{"formula": "SbSe2(11-2) slab", "sg": "C2/m, monoclinic", "case": "outermost layer SbSe2, subsurface SbSe2, from the bulk band edges", "xc": "r²SCAN+rVV10", "ionization energy [eV]": 5.30}